Simulation summary

## organosilicate glass (SiCOH) with two methyl groups to three Si (modelled as Si27C18O45H54), reaction Si-CH3 + HBr → Si-Br + CH4 of one molecule with one Si-CH3 bond, at one 1.83 Å bond picked for a low transition state, with the attacked Si bonded to 3 O and 1 C, and the leaving C to 3 H and 1 Si at angles of 110°, 110° and 113° to the bond, with the molecule beside it, before it reacts
r2SCAN+rVV10 results
remark: the glass is a bond-switching model
Si–C distance (attacked atom to leaving atom): 1.83 angstrom
interatomic distance from the attacked Si center to the Br of the reacting molecule: 3.82 angstrom
distance between the attacking molecule's bromine and the transferring hydrogen: 1.44 angstrom
distance between the leaving C and the transferred H: 3.15 angstrom

## a-SiCN:H (21 at.% H, Si46N32C26H28), reaction Si-C + HF → Si-F + H-C of one molecule with one Si-C bond, after reaction at a single typical site (originally: bond length 1.91 Å, attacked Si with 2 N and 2 C neighbors, departing C with 1 H and 3 Si at 97°, 112° and 127° to the bond)
r2SCAN+rVV10 results
remark: the glass is a bond-switching model
Si–C distance (attacked atom to leaving atom): 2.96 angstrom
interatomic distance from the attacked Si center to the F of the reacting molecule: 1.65 angstrom
distance between the attacking molecule's fluorine and the transferring hydrogen: 2.20 angstrom
distance between the leaving C and the transferred H: 1.09 angstrom

## hydrogenated amorphous silicon carbide (SiC:H) with 42% H (modelled as Si40C44H60), reaction Si-C + HF → Si-F + H-C of one molecule with one Si-C bond, at one 1.91 Å bond picked for a low product, with the attacked Si bonded to 1 H and 3 C, and the leaving C to 1 H and 3 Si at angles of 101°, 103° and 131° to the bond, in the product
r2SCAN+rVV10 results
remark: the glass is a bond-switching model
Si–C distance (attacked atom to leaving atom): 3.53 angstrom
interatomic distance from the attacked Si center to the F of the reacting molecule: 1.62 angstrom
distance between the attacking molecule's fluorine and the transferring hydrogen: 2.32 angstrom
distance between the leaving C and the transferred H: 1.09 angstrom

## amorphous SiBCN (hydrogen content 8 at.%, cell composition Si28B24N54C8H10), reaction Si-C + NH3 → Si-NH2 + H-C of one molecule with one Si-C bond, unreacted molecule beside one 1.93 Å bond chosen for a low-energy saddle point, where the attacked Si has 3 N and 1 C neighbours and the leaving C has 2 B and 2 Si, its other bonds lying at 95°, 112° and 129° to this one
r2SCAN+rVV10 results
remark: the glass is a bond-switching model
Si–C distance (attacked atom to leaving atom): 2.00 angstrom
interatomic distance from the attacked Si center to the N of the reacting molecule: 1.96 angstrom
distance between the attacking molecule's nitrogen and the transferring hydrogen: 1.03 angstrom
distance between the leaving C and the transferred H: 2.91 angstrom

## a-SiCN:H (39 at.% H, Si36N22C28H54), reaction Si-C + NH3 → Si-NH2 + H-C of one molecule with one Si-C bond, before reaction, with the molecule sitting by one 1.85 Å bond taken as typical, where the attacked silicon bonds to 1 N and 3 C and the departing carbon to 1 H and 3 Si, making angles of 104°, 111° and 116° with the bond
r2SCAN+rVV10 results
remark: the glass is a bond-switching model
Si–C distance (attacked atom to leaving atom): 1.85 angstrom
interatomic distance from the attacked Si center to the N of the reacting molecule: 5.65 angstrom
distance between the attacking molecule's nitrogen and the transferring hydrogen: 1.02 angstrom
distance between the leaving C and the transferred H: 5.91 angstrom

## amorphous SiOCN with 11% H (modelled as Si40O40N18C10H14), reaction Si-C + NH3 → Si-NH2 + H-C of one molecule with one Si-C bond, at one 1.86 Å bond picked as typical, with the attacked Si bonded to 2 O, 1 N and 1 C, and the leaving C to 2 H and 2 Si at angles of 109°, 110° and 112° to the bond, with the molecule beside it, before it reacts
r2SCAN+rVV10 results
remark: the glass is a bond-switching model
Si–C distance (attacked atom to leaving atom): 1.86 angstrom
interatomic distance from the attacked Si center to the N of the reacting molecule: 5.28 angstrom
distance between the attacking molecule's nitrogen and the transferring hydrogen: 1.02 angstrom
distance between the leaving C and the transferred H: 4.25 angstrom

## Si32C16O48H32 supercell representing OSG (SiCOH) with one CH2 bridge per three oxygen bridges, reaction Si-C + H2O → Si-OH + H-C of one molecule with one Si-C bond, unreacted molecule beside one 1.86 Å bond chosen for a low-energy saddle point, where the attacked Si has 3 O and 1 C neighbours and the leaving C has 2 H and 2 Si, its other bonds lying at 110°, 110° and 112° to this one
r2SCAN+rVV10 results
remark: the glass is a bond-switching model
Si–C distance (attacked atom to leaving atom): 1.85 angstrom
interatomic distance from the attacked Si center to the O of the reacting molecule: 4.25 angstrom
distance between the attacking molecule's oxygen and the transferring hydrogen: 0.97 angstrom
distance between the leaving C and the transferred H: 4.03 angstrom

## amorphous silicon oxycarbide with 9% C and no H (modelled as Si42C10O64), reaction Si-C + H2O → Si-OH + H-C of one molecule with one Si-C bond, at one 1.89 Å bond picked as typical, with the attacked Si bonded to 3 O and 1 C, and the leaving C to 4 Si at angles of 107°, 114° and 117° to the bond, in the product
r2SCAN+rVV10 results
remark: the glass is a bond-switching model
Si–C distance (attacked atom to leaving atom): 3.12 angstrom
interatomic distance from the attacked Si center to the O of the reacting molecule: 1.64 angstrom
distance between the attacking molecule's oxygen and the transferring hydrogen: 2.06 angstrom
distance between the leaving C and the transferred H: 1.07 angstrom